Te2SbAsCl2 (Cm) by r²SCAN+D3(BJ) => average nearest-neighbor distance at the 6-coordinate Sb site 2.893 Å
AgAuNi$_{2}$Sb$_{4}$ (No. 10) by r²SCAN => average nearest-neighbor distance at the 6-coordinate Sb site 2.772 Å
Sb4SSe5 (C2/m) by r²SCAN => average nearest-neighbor distance at the 6-coordinate Sb site 2.906 Å
SbGaSe$_{2}$Te (No. 8) by r²SCAN+D3(BJ) => average nearest-neighbor distance at the 6-coordinate Sb site 2.925 Å
SbGaCl$_{6}$ (No. 5) by HSE06+D3 => average nearest-neighbor distance at the 6-coordinate Sb site 2.654 Å
Ca2Sb2O7 (P21) by r²SCAN => average nearest-neighbor distance at the 6-coordinate Sb site 1.997 Å